{"formula": "Sc4FeIr", "sg": "P4/mmm", "xc": "DFT-PBEsol", "electronic density of states near the Fermi level (within about 0.2 eV) [states/eV per atom]": 0.683}
{"formula": "Fe3Ni5", "sg": "P4/mmm", "case": "under 3 GPa", "xc": "DFT (LDA)", "electronic density of states near the Fermi level (within about 0.2 eV) [states/eV per atom]": 0.831, "degree of spin polarisation around E_F [%]": -46.09, "largest atomic spin magnetic moment [μ_B]": 2.512}
{"formula": "SrAu4Sb4", "sg": "I4/m", "case": "fixed SrAu4Bi4 cell", "xc": "DFT-HSE06", "electronic density of states near the Fermi level (within about 0.2 eV) [states/eV per atom]": 0.319}
{"formula": "La2RhAl4Ge2", "sg": "I4/mmm", "xc": "AM05", "electronic density of states near the Fermi level (within about 0.2 eV) [states/eV per atom]": 0.472}
{"formula": "ordered PtCoGe0.5Si1.5", "sg": "Pm", "case": "sheared by +3.6% between the [001] and [010] axes", "xc": "DFT-PBEsol", "electronic density of states near the Fermi level (within about 0.2 eV) [states/eV per atom]": 0.233, "strain energy per atom [meV atom⁻¹]": 6.288, "shear stress σ_s [GPa]": 4.159}
{"formula": "YHf2Al4", "sg": "I4/mmm", "case": "+0.8% biaxial strain in the (001) plane", "xc": "BEEF-vdW", "remark": "doubtful: the average over energy may be far from the value at the Fermi level itself, and can even change the other way", "electronic density of states near the Fermi level (within about 0.2 eV) [states/eV per atom]": 0.800}
{"formula": "Mn8Ga", "sg": "I4/mmm", "xc": "DFT-PBEsol", "electronic density of states near the Fermi level (within about 0.2 eV) [states/eV per atom]": 1.206}
{"formula": "Ta7Ge", "sg": "Pm-3", "xc": "DFT-r2SCAN", "electronic density of states near the Fermi level (within about 0.2 eV) [states/eV per atom]": 0.680, "G_H [GPa]": 94.93, "Young's modulus (Voigt–Reuss–Hill average) [GPa]": 245.7, "elastic stiffness coefficient c11 [GPa]": 339.0, "elastic stiffness coefficient c12 [GPa]": 128.5, "elastic stiffness coefficient c44 [GPa]": 88.59}
{"formula": "Rh4NiCu5", "sg": "P3m1", "case": "-0.5% (0001) biaxial strain", "xc": "DFT-r2SCAN", "electronic density of states near the Fermi level (within about 0.2 eV) [states/eV per atom]": 0.811, "degree of spin polarisation around E_F [%]": -17.28, "largest atomic spin magnetic moment [μ_B]": 0.819, "strain energy per atom [meV atom⁻¹]": 0.784, "mean in-plane stress σ_∥ (positive = tensile) [GPa]": -2.147}
{"formula": "Hf4C2AsSe", "sg": "P-6m2", "xc": "DFT-r2SCAN", "electronic density of states near the Fermi level (within about 0.2 eV) [states/eV per atom]": 0.312}
{"formula": "La2Ir3GeSi4", "sg": "P-4m2", "case": "at 1.5 GPa", "xc": "DFT-r2SCAN", "electronic density of states near the Fermi level (within about 0.2 eV) [states/eV per atom]": 0.500}
{"formula": "Ti2Ag", "sg": "I4/mmm", "case": "uniaxial ε_[100] = +1.5%, ε_⊥ = 0", "xc": "DFT (LDA)", "electronic density of states near the Fermi level (within about 0.2 eV) [states/eV per atom]": 0.734, "average v_F [10⁵ m/s]": 3.152}
{"formula": "NbMoN2", "sg": "R-3m", "xc": "optB88-vdW", "electronic density of states near the Fermi level (within about 0.2 eV) [states/eV per atom]": 0.704, "average v_F [10⁵ m/s]": 4.988}
{"formula": "Ca3RhO6", "sg": "Fm-3m", "xc": "DFT-r2SCAN", "remark": "doubtful: two programs disagree under PBEsol", "electronic density of states near the Fermi level (within about 0.2 eV) [states/eV per atom]": 0.739}
{"formula": "NbMoRuIr", "sg": "F-43m", "xc": "DFT-r2SCAN", "electronic density of states near the Fermi level (within about 0.2 eV) [states/eV per atom]": 1.225, "average v_F [10⁵ m/s]": 3.708, "degree of spin polarisation around E_F [%]": -16.95, "largest atomic spin magnetic moment [μ_B]": 0.892}
{"formula": "NaAuTe2", "sg": "C2/m", "case": "+1% biaxial strain in the (001) plane", "xc": "DFT-r2SCAN", "electronic density of states near the Fermi level (within about 0.2 eV) [states/eV per atom]": 0.163, "average v_F [10⁵ m/s]": 8.557, "strain energy per atom [meV atom⁻¹]": 0.996, "mean in-plane stress σ_∥ (positive = tensile) [GPa]": 0.524}
{"formula": "Mn2CrSiS6", "sg": "R3", "xc": "DFT-PBEsol", "electronic density of states near the Fermi level (within about 0.2 eV) [states/eV per atom]": 0.430, "degree of spin polarisation around E_F [%]": -98.58, "largest atomic spin magnetic moment [μ_B]": 2.394}
{"formula": "Y5Cu4Al", "sg": "P4/mmm", "xc": "DFT-PBEsol", "electronic density of states near the Fermi level (within about 0.2 eV) [states/eV per atom]": 0.601, "G_H [GPa]": 38.41, "Young's modulus (Voigt–Reuss–Hill average) [GPa]": 98.54, "elastic stiffness coefficient c11 [GPa]": 119.0, "elastic stiffness coefficient c12 [GPa]": 51.53, "elastic stiffness coefficient c13 [GPa]": 56.45}
{"formula": "NbRhCu4", "sg": "F-43m", "xc": "DFT (LDA)", "electronic density of states near the Fermi level (within about 0.2 eV) [states/eV per atom]": 0.330}
{"formula": "simple cubic silicon", "case": "ε_biax = +2.25% in the (001) plane, all other strains zero", "xc": "DFT-r2SCAN", "electronic density of states near the Fermi level (within about 0.2 eV) [states/eV per atom]": 0.414, "average v_F [10⁵ m/s]": 13.43}
{"formula": "TiMo", "sg": "Fd-3m", "xc": "rev-vdW-DF2", "electronic density of states near the Fermi level (within about 0.2 eV) [states/eV per atom]": 1.575, "G_H [GPa]": 47.31, "Young's modulus (Voigt–Reuss–Hill average) [GPa]": 130.7, "elastic stiffness coefficient c11 [GPa]": 265.1, "elastic stiffness coefficient c12 [GPa]": 142.2, "elastic stiffness coefficient c44 [GPa]": 39.68}
{"formula": "TaS2", "case": "sheet, +2.4% uniaxial strain in its plane, at right angles to a shortest lattice vector", "xc": "DFT (LDA)", "electronic density of states near the Fermi level (within about 0.2 eV) [states/eV per atom]": 0.816}
{"formula": "InAl2N2As", "sg": "P3m1", "case": "fixed InAl2N2P cell", "xc": "MS1", "electronic density of states near the Fermi level (within about 0.2 eV) [states/eV per atom]": 0.090}
{"formula": "Ta2Ir5Co", "sg": "Amm2", "xc": "r2SCAN-L", "electronic density of states near the Fermi level (within about 0.2 eV) [states/eV per atom]": 0.482}
{"formula": "Pd3Pb4", "sg": "R-3m", "xc": "optB88-vdW", "electronic density of states near the Fermi level (within about 0.2 eV) [states/eV per atom]": 0.439}
{"formula": "ScMgAg2Au3", "sg": "C2", "xc": "DFT-PBEsol", "electronic density of states near the Fermi level (within about 0.2 eV) [states/eV per atom]": 0.441, "G_H [GPa]": 29.24, "Young's modulus (Voigt–Reuss–Hill average) [GPa]": 80.91, "polycrystalline Poisson's ratio ν (Hill average)": 0.384, "longitudinal acoustic velocity (polycrystalline average) [km s⁻¹]": 3.662, "polycrystalline shear wave velocity [km s⁻¹]": 1.591}
{"formula": "Au2AsBi", "sg": "I-42d", "case": "fixed Tl2AsBi cell", "xc": "DFT-r2SCAN", "electronic density of states near the Fermi level (within about 0.2 eV) [states/eV per atom]": 0.845}
{"formula": "MnIr2Sn4", "sg": "R-3m", "case": "fixed MnIr2Al4 cell", "xc": "HSE12s", "electronic density of states near the Fermi level (within about 0.2 eV) [states/eV per atom]": 0.169}
{"formula": "PtAg3Cu4", "sg": "Pmm2", "xc": "DFT (LDA)", "electronic density of states near the Fermi level (within about 0.2 eV) [states/eV per atom]": 0.249}
{"formula": "CuSnSb2", "sg": "I-42d", "case": "ε_biax = +1.5% in the (001) plane, all other strains zero", "xc": "DFT (LDA)", "electronic density of states near the Fermi level (within about 0.2 eV) [states/eV per atom]": 0.535}
{"formula": "ZnY2Pd3", "sg": "P4/mmm", "case": "fixed MgY2Pd3 cell", "xc": "r2SCAN+SOC", "remark": "doubtful: the k-mesh, or the interpolation on it, may be too coarse", "electronic density of states near the Fermi level (within about 0.2 eV) [states/eV per atom]": 0.512}
{"formula": "Cu3In2Sn3", "sg": "R-3m", "xc": "DFT (LDA)", "electronic density of states near the Fermi level (within about 0.2 eV) [states/eV per atom]": 0.326}